First-principles data

At the GGA-PBEsol level, a neutral Si vacancy in Ru4Ge3Si [R3] (32-atom cell, from the pure elements) shows a formation energy of 3.2 eV. At the SevenNet-0 (machine-learned potential) level, a neutral Pd vacancy in B2 AlPd [Pm-3m] (32-atom cell, Al-rich) shows a formation energy of -0.4 eV. According to LDA, a neutral S interstitial in InGaS3 [R3c] (30-atom cell, from the pure elements) (remark: doubtful: it includes the strain energy of another functional's geometry) has a formation energy of 0.1 eV. According to LDA, the neutral vacancy (site 1 of 3) in open-framework Si (Si24) [Cmcm, #63] (36 atoms per supercell, pure elements as reference) (remark: doubtful: it includes the strain energy of another functional's geometry) has a formation energy of 3.8 eV. At the SCAN level, a neutral B interstitial in NbAl12 [Im-3] (26-atom cell, Al-rich) (remark: doubtful: it includes the strain energy of another functional's geometry) shows a formation energy of 0.4 eV. According to GGA-PBEsol, a neutral nitrogen monovacancy in Cs$_{2}$LiIrC$_{6}$N$_{6}$ [Fm-3m, #225] (32 atoms per supercell, pure elements as reference) (remark: doubtful: the cell's symmetry or starting geometry may have kept it from a lower structure) has a formation energy of 5.2 eV. According to LDA, a neutral lanthanum self-interstitial in La$_{2}$Cl$_{3}$I$_{3}$ [Amm2, #38] (24 atoms per supercell, pure elements as reference) has a formation energy of 0.6 eV. At the GGA-PBEsol level, a neutral Ge-on-Ti antisite (site 1 of 3) in Ti2GeSi3 [C222] (24-atom cell, from the pure elements) shows a formation energy of 4.1 eV.